First-principles data

Within r2SCAN meta-GGA, Cu9SbAs2S12 (space group I-42m) is found to have an average on-site force constant of Cu of 67 N/m, an average on-site force constant of Sb of 212 N/m, an average on-site force constant of As of 198 N/m and an average on-site force constant of S of 133 N/m.

Within r2SCAN meta-GGA, Sn₂CuSr (space group Cmcm) is found to have an average on-site force constant of Sr of 54 N/m, an average on-site force constant of Cu of 67 N/m and an average on-site force constant of Sn of 97 N/m.

CdK₂O₂ (space group Pbcn) was studied in r2SCAN meta-GGA, where its average on-site force constant of K equals 47 N/m, its average on-site force constant of Cd equals 147 N/m and its average on-site force constant of O equals 101 N/m.

Within r²SCAN+rVV10, UBa₂K₃S₆ (space group C2/m) is found to have an average on-site force constant of K of 34 N/m, an average on-site force constant of Ba of 85 N/m, an average on-site force constant of U of 256 N/m and an average on-site force constant of S of 81 N/m.